First-principles data

Task: estimate the r2SCAN result for the (010) surface of HfW2RuO8 (Cmm2) (10.3 Å film).
Answer: density of states within about 0.2 eV of the Fermi level 0.369 states/eV per atom

Q: What does OFR2 give for a sheet of SnAu2F8 (P-1) (2 layers)?
A: The electron affinity is 7.07 eV.

Task: estimate the r²SCAN+SOC result for the (0001) surface of Ag2Cu3 (R-3m) (10.7 Å film).
Answer: work function 4.44 eV

Task: estimate the HSE06 result for Ba$_5$Ca (010) (#38) (thickness t = 8.5 Å).
Answer: calculated band gap 0.00 eV

Task: estimate the r2SCAN result for $\mathrm{Si_{Al}}$ (next to 2 Al and 10 Ni) in Ni$_{13}$Al$_3$ (#38) (substituted fraction x = 1/6) (remark: doubtful).
Answer: substitution energy -0.01 eV

Q: What does TM give for neutral $\mathrm{C_{i}}$ in ordered Ge$_{0.5}$Si$_{3.5}$C (#160) (30 atoms per supercell)?
A: The density of states within about 0.4 eV of the Fermi level is 0.133 states/eV per atom.

Q: What does PBEsol give for Ba4Mg4SiGe3 (Pm)?
A: The shear modulus (Hill average) is 24.31 GPa, the Young's modulus (Hill average) is 59.92 GPa, the highest zone-centre vibration of the computed cell is 248.6 cm⁻¹, the energy of mixing from BaMgSi and BaMgGe in the Pnma structure is 0.12 meV/atom, the Poisson's ratio (Hill average) is 0.232 and the longitudinal speed of sound in a polycrystal is 3.931 km/s.

Task: estimate the HSE06 result for In substituting for Si (next to 4 Ir and 1 Si) in La2Ir3RhSi4 (C222) (1 in 12).
Answer: substitution energy 2.03 eV

Task: estimate the r²SCAN+D3(BJ)-ATM+SOC result for neutral $\mathrm{S_{Ge}}$ in Sn$_2$GeS$_3$Se$_3$ (#156) (36-atom host supercell, chemical potentials taken from the elemental phases) (remark: doubtful: it includes the strain energy of another functional's geometry).
Answer: formation energy 1.74 eV

Q: What does HSE06 give for the (010) surface of SnGeBi2Se5 (Cm) (5.8 Å film)?
A: The calculated band gap is 1.80 eV.

Task: estimate the HSE06 result for KCaSbI$_6$ (#149).
Answer: calculated smallest direct gap 3.249 eV

Task: estimate the r²SCAN+D3(BJ)-ATM result for a neutral Ba vacancy in BaMgAl2Si (Imm2) (25-atom cell, from the pure elements).
Answer: formation energy 3.04 eV

Q: What does HSE12s give for the (11-20) surface of NbAuAl (P-6m2) (6.6 Å film) (remark: doubtful: it includes the strain energy of another functional's geometry)?
A: The surface energy is 1.87 J/m2.

Q: What does r²SCAN+rVV10 give for the (11-20) surface of CoPt2Ni2Si4 (P3m1) (3.9 Å film)?
A: The work function is 4.84 eV.

Q: What does PBEsol give for DyCu4In (F-43m)?
A: The lattice constant a is 7.128 Å.

Q: What does r2SCAN give for Ti$_2$Ir (100) (#139) (thickness t = 6.1 Å)?
A: The density of states within about 0.2 eV of the Fermi level is 1.015 states/eV per atom.

Q: What does HSE06 give for PtCu$_2$Al (100) (#119) (thickness t = 3.7 Å) (remark: doubtful)?
A: The density of states within about 0.2 eV of the Fermi level is 0.324 states/eV per atom.

Q: What does LDA give for $\mathrm{As_{Sb}}$ in ordered In$_{0.25}$Ga$_{0.75}$P$_{0.75}$Sb$_{0.25}$ (#25) (substituted fraction x = 1/4) (remark: doubtful: it includes the strain energy of another functional's geometry)?
A: The substitution energy is -0.56 eV.

Q: What does PBEsol give for a (11-20) film of LaIrAs2 (about 10 Å thick (on the ordered crystal's own axes))?
A: The density of states within about 0.2 eV of the Fermi level is 0.505 states/eV per atom.

Q: What does PBEsol give for $\mathrm{La_{Ba}}$ in BaCaPtAl (#160) (substituted fraction x = 1/7)?
A: The substitution energy is -0.08 eV.

Task: estimate the HSE06 result for Ta$_2$NbVN$_4$ (11$\bar{2}$0) (#187) (thickness t = 7.2 Å) (remark: doubtful).
Answer: magnetic moment 0.10 μB/atom

Task: estimate the r²SCAN+rVV10 result for neutral $\mathrm{V_{S}}$ (next to 2 Hf and 1 Zr) in ordered Hf$_{0.75}$Zr$_{0.25}$S$_{0.5}$Se$_{1.5}$ (#8) (36-atom host supercell, chemical potentials taken from the elemental phases) (remark: doubtful: it includes the strain energy of another functional's geometry).
Answer: formation energy 4.10 eV

Q: What does PBEsol give for $\mathrm{Zr_{Ta}}$ in ordered Ta$_{0.5}$Nb$_{0.5}$MoC (#156) (substituted fraction x = 1/4)?
A: The substitution energy is -0.01 eV.

Task: estimate the PBEsol result for Li$_2$AgPSe$_4$ (#121).
Answer: longitudinal speed of sound in a polycrystal 3.379 km/s, transverse speed of sound in a polycrystal 1.487 km/s and elastic Debye temperature 176.7 K